Within r2SCAN+U, Sr3Ni2PuO9 [P-3m1] is found to have a saturation magnetization of 0.24 T and a DOS spin polarization at E$_{F}$ of 100 %. MoO2ICl [Cc] was studied in r2SCAN+rVV10, where its V/N equals 23 Å3/atom. Within DFT-r2SCAN, monoclinic CaMg$_{3}$In$_{2}$ intermetallic [C2/m] is found to have a Fermi-level DOS projected onto Ca 3d orbitals (per eV per Ca atom) of 0.39, a Fermi-level DOS projected onto In 5s orbitals (per eV per In atom) of 0.046 and a Fermi-level DOS projected onto In 5p orbitals (per eV per In atom) of 0.64. Zr6RuIr [I4/mmm] was studied in DFT-r2SCAN, where its density of states at the Fermi level equals 0.79 per eV per atom. The 119Sn Mössbauer resonance in monoclinic Pd$_{6}$Cu$_{3}$Sn intermetallic [P2$_{1}$/m] was studied in DFT-r2SCAN, where its isomer shift (IS) at the Sn site relative to CaSnO$_{3}$ or SnO$_{2}$ equals 1.54 mm/s, its QS(Sn) equals -0.40 mm/s, its main component V$_{zz}$ of the EFG tensor at Sn equals 4.23 ×10²¹ V/m² and its asymmetry parameter of the electric field gradient at Sn equals 0.96. orthorhombic ScCuAl intermetallic [Imma] was studied in DFT-r2SCAN, where its G equals 65.1 GPa, its Young's modulus E equals 162 GPa, its Poisson's ratio σ equals 0.24, its volumetric mass density equals 4.64 g/cm³, its bulk modulus of elasticity equals 106 GPa and its universal elastic anisotropy (A$_{U}$) equals 0.07. orthorhombic Mn$_{3}$B (manganese boride) [Cmcm] was studied in DFT-r2SCAN, where its shortest Mn–B distance equals 2.15 angstrom. orthorhombic Ba$_{4}$Cu$_{5}$O$_{14}$PdY$_{2}$ [Fmmm] was studied in r2SCAN+U, where its shortest Cu–O distance equals 1.85 angstrom, its shortest Pd–O distance equals 1.95 angstrom, its shortest Y–O distance equals 2.39 angstrom and its shortest Ba–O distance equals 2.75 angstrom.